[PBEsol on r2SCAN geometries] titanium diboride (TiB2) (P6/mmm), lithium on the titanium site, Δμi ≤ 0 and vacancy E_f ≥ 0 as the only bounds on the rich limits, no limits from other compounds (remark: not checked against measurements; may not be converged with the cell's size): Li impurity formation energy in the Ti-rich limit, referenced to bulk Li = 3.38 eV, Li impurity formation energy in the B-rich limit, referenced to bulk Li = -0.01 eV
[r²SCAN] nickel disilicide (NiSi2) (Fm-3m), oxygen trapped by the silicon vacancy, O adjacent to 1 Si and 2 Ni, including the cost of creating the Si vacancy, relative to gas-phase O2 and pure silicon (remark: not checked against measurements): E_sol (no ZPE) = -1.00 eV, solution energy E_sol including zero-point energy = -0.97 eV
[r²SCAN] copper (Cu) (Fm-3m), lanthanum on a lattice site (remark: not checked against measurements): solution energy of La relative to bulk La = 2.13 eV
[r²SCAN] NbB2 (P6/mmm), interstitial H, most stable site, H next to 1 B, H taken from H2 gas (remark: not checked against measurements; the real crystal is probably full of vacancies, unlike this ideal one): E_sol (no ZPE) = 2.37 eV, solution energy E_sol including zero-point energy = 2.46 eV
[RPBE on r2SCAN geometries] molybdenum disilicide (MoSi2) (I4/mmm), palladium at an interstitial site (remark: not checked against measurements; may not be converged with the cell's size): solution energy of Pd relative to bulk Pd = 3.89 eV
[optB86b-vdW on r2SCAN geometries] ZrC (Fm-3m), Pd on C's site (remark: not checked against measurements): dissolution energy of Pd with bulk Pd and diamond as reference states = 3.47 eV
[PBEsol on r2SCAN geometries] interstitial In impurity in hydrogenated silicon carbonitride dielectric (amorphous SiCN:H, [H] = 21 at.%), q = +1, EF = Eg/2 above the VBM, average of the lowest-energy sites of all cells (remark: not checked against measurements; the glass is a bond-switching model; the guest binds to a flaw of the glass in some cells; the glass settled further in some cells): solution energy referenced to bulk In = 1.12 eV, solution energy relative to a free indium atom = -1.61 eV
[r²SCAN] HfB2 (P6/mmm), Be on Hf's site, rich limits set by the pure elements or spontaneous vacancies, ignoring other compounds (remark: not checked against measurements; may not be converged with the cell's size): Be impurity formation energy in the Hf-rich limit, referenced to bulk Be = 4.36 eV, Be impurity formation energy in the B-rich limit, referenced to bulk Be = 1.15 eV
[RPBE on r2SCAN geometries] Mo2N (I41/amd), interstitial Pt (remark: not checked against measurements; the host's order may not be its lowest; the perfect host can distort, which makes this less sure; a lower, disordered structure isn't counted): solution energy of Pt relative to bulk Pt = 3.97 eV
[PBEsol on r2SCAN geometries] an extra Ti atom in silicon-rich hydrogenated amorphous silicon nitride (SiN:H) with 13% H, charge +3, Fermi level at mid-gap, mean over cells' lowest sites (remark: not checked against measurements; the glass is a bond-switching model; the guest binds to a flaw of the glass in some cells): solution energy referenced to bulk Ti = 3.37 eV, solution energy relative to a free titanium atom = -2.45 eV
[optB86b-vdW on r2SCAN geometries] PtAl2 (Fm-3m), Ca on Pt's site, rich limits set by the pure elements or spontaneous vacancies, ignoring other compounds (remark: not checked against measurements): Ca impurity formation energy in the Pt-rich limit, referenced to bulk Ca = 3.67 eV, Ca impurity formation energy in the Al-rich limit, referenced to bulk Ca = 1.01 eV
[r2SCAN+rVV10 on r2SCAN geometries] one extra Ir atom in phosphosilicate glass whose P:Si atomic ratio is 1:8, q = +1, EF = Eg/2 above the VBM, average of the lowest-energy sites of all cells (remark: not checked against measurements; the glass is a bond-switching model): solution energy referenced to bulk Ir = 5.22 eV, solution energy relative to a free iridium atom = -2.36 eV
[r2SCAN+rVV10 on r2SCAN geometries] interstitial Co impurity in hydrogenated silicon carbonitride dielectric (amorphous SiCN:H, [H] = 21 at.%), q = -1, EF = Eg/2 above the VBM, average of the lowest-energy sites of all cells (remark: not checked against measurements; the glass is a bond-switching model; the guest binds to a flaw of the glass in some cells; the glass settled further in some cells): solution energy referenced to bulk Co = 0.98 eV, solution energy relative to a free cobalt atom = -3.91 eV
[PBEsol on rescaled r2SCAN geometries] molybdenum phosphide (MoP) (P-6m2), fluorine trapped by the molybdenum vacancy, F uptake from HF with H2 evolution, at a site bordered by 2 Mo and 4 P, counting the cost of creating the vacancy by moving one Mo to its elemental phase (remark: not checked against measurements): E_sol (no ZPE) = 4.16 eV, heat of solution with the ZPE correction calculated in r2SCAN = 4.11 eV
[PBEsol on r2SCAN geometries] rhenium (Re) (P63/mmc), vanadium on a lattice site (remark: not checked against measurements): solution energy of V relative to bulk V = 0.35 eV
[RPBE on r2SCAN geometries] tantalum nitride (Ta5N6) (P63/mcm), bismuth on the tantalum site, energetically preferred site among the inequivalent ones (remark: not checked against measurements): heat of solution of bismuth (references: bulk Bi and bulk Ta) = 6.30 eV